| formula | symmetry | functional | result |
|---|---|---|---|
| tetragonal PaRhIn5 | P4/mmm, no. 123 | r2SCAN | mean Bader effective charge Q<sub>B</sub> of Pa 1.30 e; mean Bader effective charge Q<sub>B</sub> of Rh -0.98 e; mean Bader effective charge Q<sub>B</sub> of In -0.06 e |
| monoclinic IrRh<sub>3</sub>Ge<sub>4</sub> | Pm, #6 | r2SCAN | mean Bader effective charge Q<sub>B</sub> of Rh -0.40 e; mean Bader effective charge Q<sub>B</sub> of Ir -0.67 e; mean Bader effective charge Q<sub>B</sub> of Ge 0.47 e |
| tetragonal Mg (magnesium) | I4/mmm, #139 | r2SCAN | mean Bader effective charge Q<sub>B</sub> of Mg 0.00 e |
| orthorhombic MgMoTeO<sub>6</sub> (magnesium telluromolybdate) | P2<sub>1</sub>2<sub>1</sub>2, #18 | r2SCAN+rVV10 | mean Bader effective charge Q<sub>B</sub> of Mg 1.77 e; mean Bader effective charge Q<sub>B</sub> of Mo 2.72 e; mean Bader effective charge Q<sub>B</sub> of Te 2.48 e; mean Bader effective charge Q<sub>B</sub> of O -1.16 e |
| rhombohedral RhYSr<sub>3</sub>O<sub>6</sub> | R-3c, #167 | r2SCAN | mean Bader effective charge Q<sub>B</sub> of Sr 1.58 e; mean Bader effective charge Q<sub>B</sub> of Y 2.09 e; mean Bader effective charge Q<sub>B</sub> of Rh 1.18 e; mean Bader effective charge Q<sub>B</sub> of O -1.34 e |
| monoclinic PaK<sub>2</sub>Br<sub>6</sub> | P2<sub>1</sub>/c, #14 | r2SCAN+rVV10 | mean Bader effective charge Q<sub>B</sub> of K 0.86 e; mean Bader effective charge Q<sub>B</sub> of Pa 2.30 e; mean Bader effective charge Q<sub>B</sub> of Br -0.67 e |
| tetragonal Ba<sub>5</sub>Ge<sub>2</sub>Si | I4/mcm, #140 | r2SCAN | mean Bader effective charge Q<sub>B</sub> of Ba 1.09 e; mean Bader effective charge Q<sub>B</sub> of Ge -1.60 e; mean Bader effective charge Q<sub>B</sub> of Si -2.23 e |
| hexagonal GaCo<sub>6</sub>Fe | P-6m2, #187 | r2SCAN | mean Bader effective charge Q<sub>B</sub> of Fe 0.29 e; mean Bader effective charge Q<sub>B</sub> of Co -0.07 e; mean Bader effective charge Q<sub>B</sub> of Ga 0.10 e |
| cubic RuLaP | P2<sub>1</sub>3, #198 | r2SCAN | mean Bader effective charge Q<sub>B</sub> of La 1.50 e; mean Bader effective charge Q<sub>B</sub> of Ru -0.66 e; mean Bader effective charge Q<sub>B</sub> of P -0.84 e |
| trigonal HgAg<sub>5</sub>SbO<sub>6</sub> | P-31c, #163 | r2SCAN | mean Bader effective charge Q<sub>B</sub> of Ag 0.55 e; mean Bader effective charge Q<sub>B</sub> of Hg 1.09 e; mean Bader effective charge Q<sub>B</sub> of Sb 3.00 e; mean Bader effective charge Q<sub>B</sub> of O -1.14 e |
| monoclinic Zn<sub>11</sub>AuHf | C2/m, #12 | r2SCAN | mean Bader effective charge Q<sub>B</sub> of Hf 1.49 e; mean Bader effective charge Q<sub>B</sub> of Au -1.09 e; mean Bader effective charge Q<sub>B</sub> of Zn -0.04 e |
| tetragonal In<sub>2</sub>Rh<sub>4</sub>CrSc | P4/mmm, #123 | r2SCAN | mean Bader effective charge Q<sub>B</sub> of Sc 1.60 e; mean Bader effective charge Q<sub>B</sub> of Cr 0.92 e; mean Bader effective charge Q<sub>B</sub> of Rh -0.89 e; mean Bader effective charge Q<sub>B</sub> of In 0.52 e |
| hexagonal Bi<sub>2</sub>MnZr<sub>3</sub>Sc<sub>3</sub> | P-62m, #189 | r2SCAN | mean Bader effective charge Q<sub>B</sub> of Sc 1.38 e; mean Bader effective charge Q<sub>B</sub> of Zr 0.69 e; mean Bader effective charge Q<sub>B</sub> of Mn -2.45 e; mean Bader effective charge Q<sub>B</sub> of Bi -1.88 e |
| orthorhombic LiCaBO<sub>3</sub> (lithium calcium borate) | Pbca, #61 | r2SCAN | mean Bader effective charge Q<sub>B</sub> of Li 0.90 e; mean Bader effective charge Q<sub>B</sub> of Ca 1.62 e; mean Bader effective charge Q<sub>B</sub> of B 2.39 e; mean Bader effective charge Q<sub>B</sub> of O -1.64 e |
| tetragonal CrMoTa<sub>6</sub> | I4/mmm, #139 | r2SCAN | mean Bader effective charge Q<sub>B</sub> of Ta 0.14 e; mean Bader effective charge Q<sub>B</sub> of Mo -0.71 e; mean Bader effective charge Q<sub>B</sub> of Cr -0.13 e |
| tetragonal Cu<sub>3</sub>Zr<sub>4</sub>As<sub>8</sub> | P-4m2, #115 | r2SCAN | mean Bader effective charge Q<sub>B</sub> of Zr 1.70 e; mean Bader effective charge Q<sub>B</sub> of Cu 0.10 e; mean Bader effective charge Q<sub>B</sub> of As -0.88 e |
| tetragonal Ba<sub>8</sub>As<sub>5</sub>Cl | I-4, #82 | r2SCAN+rVV10 | mean Bader effective charge Q<sub>B</sub> of Ba 1.27 e; mean Bader effective charge Q<sub>B</sub> of As -1.86 e; mean Bader effective charge Q<sub>B</sub> of Cl -0.89 e |
| hexagonal CuK<sub>5</sub>As<sub>2</sub> | P6<sub>3</sub>/mmc, #194 | r2SCAN+rVV10 | mean Bader effective charge Q<sub>B</sub> of K 0.72 e; mean Bader effective charge Q<sub>B</sub> of Cu -0.31 e; mean Bader effective charge Q<sub>B</sub> of As -1.64 e |
| monoclinic CoFeSb<sub>4</sub> | P2/m, #10 | r2SCAN | mean Bader effective charge Q<sub>B</sub> of Fe 0.02 e; mean Bader effective charge Q<sub>B</sub> of Co -0.11 e; mean Bader effective charge Q<sub>B</sub> of Sb 0.02 e |
| Sr2Pt4Ga3Sn | P-4m2 | r2SCAN | mean Bader effective charge Q<sub>B</sub> of Sr 1.45 e; mean Bader effective charge Q<sub>B</sub> of Pt -1.23 e; mean Bader effective charge Q<sub>B</sub> of Ga 0.50 e; mean Bader effective charge Q<sub>B</sub> of Sn 0.54 e |
| Mo2CoIr5 | Amm2 | r2SCAN | mean Bader effective charge Q<sub>B</sub> of Mo 1.15 e; mean Bader effective charge Q<sub>B</sub> of Co 0.29 e; mean Bader effective charge Q<sub>B</sub> of Ir -0.52 e |
| monoclinic Cs<sub>2</sub>H<sub>2</sub>TeSe | Pm, #6 | r2SCAN+rVV10 | mean Bader effective charge Q<sub>B</sub> of Cs 0.79 e; mean Bader effective charge Q<sub>B</sub> of H -0.21 e; mean Bader effective charge Q<sub>B</sub> of Te -0.51 e; mean Bader effective charge Q<sub>B</sub> of Se -0.66 e |
| trigonal Cu<sub>2</sub>Co<sub>2</sub>Ca<sub>3</sub>P<sub>4</sub> | P-3m1, #164 | r2SCAN | mean Bader effective charge Q<sub>B</sub> of Ca 1.42 e; mean Bader effective charge Q<sub>B</sub> of Co 0.21 e; mean Bader effective charge Q<sub>B</sub> of Cu -0.13 e; mean Bader effective charge Q<sub>B</sub> of P -1.10 e |
| orthorhombic Ga<sub>2</sub>Ca<sub>3</sub>Si<sub>3</sub> | Cmcm, #63 | r2SCAN | mean Bader effective charge Q<sub>B</sub> of Ca 1.36 e; mean Bader effective charge Q<sub>B</sub> of Ga -0.61 e; mean Bader effective charge Q<sub>B</sub> of Si -0.95 e |
| monoclinic WSnFeO<sub>6</sub> | C2/c, #15 | r2SCAN+U | mean Bader effective charge Q<sub>B</sub> of Fe 1.54 e; mean Bader effective charge Q<sub>B</sub> of Sn 2.66 e; mean Bader effective charge Q<sub>B</sub> of W 3.19 e; mean Bader effective charge Q<sub>B</sub> of O -1.23 e |
| cubic Ga<sub>16</sub>Pd<sub>7</sub>Zr<sub>6</sub> | Fm-3m, #225 | r2SCAN | mean Bader effective charge Q<sub>B</sub> of Zr 1.35 e; mean Bader effective charge Q<sub>B</sub> of Pd -1.02 e; mean Bader effective charge Q<sub>B</sub> of Ga -0.06 e |
| rhombohedral Cu<sub>6</sub>Ti<sub>2</sub>Sc | R-3m, #166 | r2SCAN | mean Bader effective charge Q<sub>B</sub> of Sc 1.47 e; mean Bader effective charge Q<sub>B</sub> of Ti 1.19 e; mean Bader effective charge Q<sub>B</sub> of Cu -0.64 e |
| CaLa4Ir2 | Ima2 | r2SCAN | mean Bader effective charge Q<sub>B</sub> of Ca 1.01 e; mean Bader effective charge Q<sub>B</sub> of La 0.86 e; mean Bader effective charge Q<sub>B</sub> of Ir -2.22 e |
| hexagonal Ga<sub>2</sub>Au<sub>2</sub>ZrLa | P-6m2, #187 | r2SCAN | mean Bader effective charge Q<sub>B</sub> of La 1.60 e; mean Bader effective charge Q<sub>B</sub> of Zr 1.59 e; mean Bader effective charge Q<sub>B</sub> of Au -1.38 e; mean Bader effective charge Q<sub>B</sub> of Ga -0.21 e |
| monoclinic Na<sub>3</sub>InP<sub>2</sub>O<sub>8</sub> | C2/m, #12 | r2SCAN | mean Bader effective charge Q<sub>B</sub> of Na 0.89 e; mean Bader effective charge Q<sub>B</sub> of In 2.09 e; mean Bader effective charge Q<sub>B</sub> of P 3.86 e; mean Bader effective charge Q<sub>B</sub> of O -1.56 e |
| Mg2In6Sn | C2/m | r2SCAN | mean Bader effective charge Q<sub>B</sub> of Mg 1.45 e; mean Bader effective charge Q<sub>B</sub> of In -0.30 e; mean Bader effective charge Q<sub>B</sub> of Sn -1.08 e |
| orthorhombic ZnPdZr | Immm, #71 | r2SCAN | mean Bader effective charge Q<sub>B</sub> of Zr 1.30 e; mean Bader effective charge Q<sub>B</sub> of Pd -1.08 e; mean Bader effective charge Q<sub>B</sub> of Zn -0.23 e |